When one S atom on free-standing monolayer 1H-WS2 with one S vacancy in the upper face (where it lands from below) is calculated with HSE06-D3(BJ) on r2SCAN+rVV10 geometries, the theoretical E_gap(Γ) for a sheet supercell of 80 atoms is 1.90 eV.
When one F atom on free-standing pristine hexagonal bilayer SiO2 (where it lands) is calculated with HSE06-D3(BJ) on r2SCAN+rVV10 geometries (remark: bonds of the sheet break open), the theoretical E_gap(Γ) for a sheet supercell of 84 atoms is 3.23 eV.
When one Se atom on free-standing monolayer h-BN with a 21.8° tilt boundary of pentagons and heptagons, with N-N bonds (the relaxed defect's two sides differ, and one is called the upper, at the transition state for passing through) is calculated with r2SCAN+rVV10 (remark: bonds of the sheet break open; the gap may be that of the cell's other boundary), the theoretical E_gap(Γ) for a sheet supercell of 96 atoms is 2.43 eV.
When one O atom on free-standing monolayer 1H-MoS2 with one S vacancy in the upper face (where it lands from below) is calculated with r2SCAN+rVV10, the theoretical E_gap(Γ) for a sheet supercell of 80 atoms is 1.24 eV.
When one Xe atom on free-standing monolayer 1H-MoS2 with a hole of one ring (three Mo and three S columns) (in its physisorption well) is calculated with HSE06-D3(BJ) on r2SCAN+rVV10 geometries, the theoretical E_gap(Γ) for a sheet supercell of 72 atoms is 0.69 eV.